First-principles data

| formula | symmetry | system | method | remark | result |
|---|---|---|---|---|---|
| CaCo3SnGe | P-6m2 | on the lattice of CaRh3SnGe | PBEsol | doubtful | spin polarisation of the electronic states near the Fermi level -42.43 % |
| CdCo3Ge2 | P6/mmm | - | HSE06 | doubtful | spin polarisation of the electronic states near the Fermi level -9.42 % |
| lithium nickel oxide | P2_1/c | - | PBEsol | doubtful: two programs disagree under PBEsol | spin polarisation of the electronic states near the Fermi level 66.58 % |
| VFeSb | P6_3/mmc | uniaxial strain ε = -1.5% along [1-100] | PBEsol | doubtful | spin polarisation of the electronic states near the Fermi level 11.46 %; largest local spin magnetic moment μ_spin 0.317 μB |
| Eu2Co4AsP3 | Amm2 | - | HSE06 | - | spin polarisation of the electronic states near the Fermi level 15.41 %; largest local spin magnetic moment μ_spin 6.888 μB |
| Sc2TiSe4 | Cmmm | using the Sc2HfSe4 cell parameters | LDA | doubtful: the smearing may have much effect on the result | spin polarisation of the electronic states near the Fermi level 10.54 %; largest local spin magnetic moment μ_spin 0.159 μB |
| Ag3PdNi | P2/m | - | r2SCAN | doubtful | spin polarisation of the electronic states near the Fermi level -45.75 % |
| DyCu4In | F-43m | - | PBEsol | - | spin polarisation of the electronic states near the Fermi level -87.55 % |
| Hf3V3C5N | P4/mmm | - | mTASK | doubtful | spin polarisation of the electronic states near the Fermi level 62.66 % |
| Mo2NiGa | F-43m | using the Fe2NiGa cell parameters | r2SCAN | - | spin polarisation of the electronic states near the Fermi level 42.85 %; largest local spin magnetic moment μ_spin 0.561 μB |
| ordered Sc2Hf0.5Ti0.5In3 | I4/mmm | (001) plane strained biaxially by +2.25% | r2SCAN | - | spin polarisation of the electronic states near the Fermi level 20.95 %; largest local spin magnetic moment μ_spin 0.939 μB |
| TiCoGe | P-62m | +3.6% biaxial strain parallel to (0001), zero out-of-plane strain | BEEF-vdW | - | spin polarisation of the electronic states near the Fermi level 9.82 %; largest local spin magnetic moment μ_spin 0.562 μB; total energy per atom referenced to zero strain 34.12 meV/atom; average in-plane normal stress (+ tensile, − compressive) 10.23 GPa |
| Ba2V2Se2OF2 | I4/mmm | uniaxial strain ε = +1.5% along [100] | PBEsol | not the ground state | spin polarisation of the electronic states near the Fermi level 20.70 % |
| ordered YFe2Si0.5Ge1.5 | Amm2 | - | PBEsol | doubtful | spin polarisation of the electronic states near the Fermi level -29.31 % |
| CoNiHg2 | P4/mmm | - | LDA | not the ground state | spin polarisation of the electronic states near the Fermi level -58.10 % |
| InTiAl2Sb4 | I-4 | - | BLYP | - | spin polarisation of the electronic states near the Fermi level 96.76 %; largest local spin magnetic moment μ_spin 0.825 μB |